First-principles data

Ga2NP (P3m1), sulfur replacing nitrogen (S(N)), 1 of 9 replaced by GGA-PBEsol → density of states within about 0.4 eV of the Fermi energy 0.062 states/eV per atom
BaThTe4 (C2/m), sulfur replacing tellurium (S(Te)) (next to 1 Te), 1 of 24 replaced by GGA-PBEsol → density of states within about 0.4 eV of the Fermi energy 0.196 states/eV per atom
L12 NbZn3, aluminum replacing zinc (Al(Zn)), 1 of 24 replaced by GGA-PBEsol → density of states within about 0.4 eV of the Fermi energy 0.329 states/eV per atom
Ga6PN2As3 (P31m) by GGA-PBEsol → density of states within about 0.4 eV of the Fermi energy 0.082 states/eV per atom
bcc iron (Im-3m), neutral lattice vacancy (Va(Fe)), 32 atoms per supercell by r²SCAN+rVV10 → density of states within about 0.4 eV of the Fermi energy 0.727 states/eV per atom, spin polarisation near the Fermi level -42.48 %, total magnetization of the cell 79.44 μB, max. atomic spin moment ms 2.712 μB
MgNi4S8 (R-3m) by GGA-PBE (remark: doubtful) → density of states within about 0.4 eV of the Fermi energy 0.497 states/eV per atom
HfTiGeSi3 (C2) by GGA-PBEsol → density of states within about 0.4 eV of the Fermi energy 0.335 states/eV per atom
ScAl2As3 (P-6m2) by GGA-PBEsol → density of states within about 0.4 eV of the Fermi energy 0.293 states/eV per atom
Hf2Ti2NbN5 (R3m), tungsten replacing niobium (W(Nb)), 1 of 4 replaced by r²SCAN → density of states within about 0.4 eV of the Fermi energy 0.376 states/eV per atom
Cu (Fm-3m), Au substituting for Cu, 1 in 27 by GGA-PBEsol → density of states within about 0.4 eV of the Fermi energy 0.282 states/eV per atom
TaSnS2Se2 (Pm), chlorine replacing selenium (Cl(Se)) (next to 2 Sn and 1 Ta), 1 of 8 replaced by r²SCAN+D3(BJ) → density of states within about 0.4 eV of the Fermi energy 0.291 states/eV per atom
TaNbSi2C4 (P3m1), neutral Ta interstitial, 32-atom cell by r²SCAN → density of states within about 0.4 eV of the Fermi energy 0.240 states/eV per atom
NbTi3C2Si2 (Pmm2) by LDA → density of states within about 0.4 eV of the Fermi energy 0.657 states/eV per atom
ordered Al3Si0.5Ge0.5 (P-6m2), zinc replacing germanium (Zn(Ge)), 25% Zn-doped by PBE+D3 → density of states within about 0.4 eV of the Fermi energy 0.420 states/eV per atom
Li2AuAlAs2 (R3m), cadmium replacing lithium (Cd(Li)) (10-fold site), 12.5% Cd-doped by GGA-PBEsol → density of states within about 0.4 eV of the Fermi energy 0.166 states/eV per atom
ZrTiN2 (R-3m) by GGA-PBEsol → density of states within about 0.4 eV of the Fermi energy 0.381 states/eV per atom
Li3Ag (P63/mmc), palladium replacing silver (Pd(Ag)), 25% Pd-doped by GGA-PBEsol → density of states within about 0.4 eV of the Fermi energy 0.353 states/eV per atom
YSc3Cu4 (Im-3m) by r²SCAN → density of states within about 0.4 eV of the Fermi energy 0.668 states/eV per atom, isotropic shear modulus μ (Hill approximation) 43.97 GPa, VRH-averaged elastic modulus E 113.3 GPa, Γ-point frequency of the computational cell's topmost phonon branch 211.7 cm^-1, excess enthalpy over a mechanical mixture of Pm-3m YCu and Pm-3m ScCu 24.68 meV per atom, Poisson's ratio νH in the Hill approximation 0.288
Ag3In (Cmmm), neutral interstitial silver (Ag(i)), +0.5% biaxial strain in the (110) plane, 32-atom supercell by GGA-PBE → density of states within about 0.4 eV of the Fermi energy 0.280 states/eV per atom
TiMoSe4 (P-6m2), tantalum replacing molybdenum (Ta(Mo)), 1 of 4 replaced by r²SCAN+rVV10 → density of states within about 0.4 eV of the Fermi energy 0.386 states/eV per atom
YSc3B8 (P6/mmm) by rSCAN → density of states within about 0.4 eV of the Fermi energy 0.277 states/eV per atom
Mo3Ir (Pm-3n) by LDA → density of states within about 0.4 eV of the Fermi energy 1.120 states/eV per atom
gray antimony (Sb), neutral interstitial nitrogen (N(i)), 32 atoms per supercell by GGA-PBE → density of states within about 0.4 eV of the Fermi energy 0.286 states/eV per atom
L12 Pd3Au by rev-vdW-DF2 (remark: doubtful) → density of states within about 0.4 eV of the Fermi energy 1.151 states/eV per atom
CoAgCu2Al6 (P3m1) by revPBE → density of states within about 0.4 eV of the Fermi energy 0.221 states/eV per atom
TaSi2 (tantalum disilicide) (Fddd), zirconium replacing tantalum (Zr(Ta)), 6.25% Zr-doped by GGA-PBE → density of states within about 0.4 eV of the Fermi energy 0.296 states/eV per atom
Pd2IrNiSi8 (P2/m) by GGA-PBEsol → density of states within about 0.4 eV of the Fermi energy 0.247 states/eV per atom
MoN (Amm2), W substituting for Mo, under -3% of biaxial strain in the (10-10) plane, 1 in 16 by r²SCAN → density of states within about 0.4 eV of the Fermi energy 0.514 states/eV per atom
CrSi2-type tantalum digermanide by r²SCAN → density of states within about 0.4 eV of the Fermi energy 0.305 states/eV per atom
Na2Au (I4/mcm) by GGA-PBE → density of states within about 0.4 eV of the Fermi energy 0.292 states/eV per atom
NiSi2 (nickel disilicide) (Fm-3m), bismuth replacing silicon (Bi(Si)), 1 of 16 replaced by GGA-PBEsol → density of states within about 0.4 eV of the Fermi energy 0.314 states/eV per atom
ZrVN2 (P-3m1), niobium replacing zirconium (Nb(Zr)), (0001) biaxial strain ε∥ = -4.5% (ordered-cell indexing), 1 of 9 sublattice sites by GGA-PBEsol → density of states within about 0.4 eV of the Fermi energy 0.518 states/eV per atom